crystal, symmetry, case, functional, result
BaAg2ZnF8, "P-1, No. 2", "neutral F self-interstitial (F_i), 36-site supercell", HSE, density of states within about 0.4 eV of the Fermi energy 0.350 states/eV per atom
MgNiO3, R-3, "(0001) surface, 9.0 Å film", HSE, calculated E_gap 3.31 eV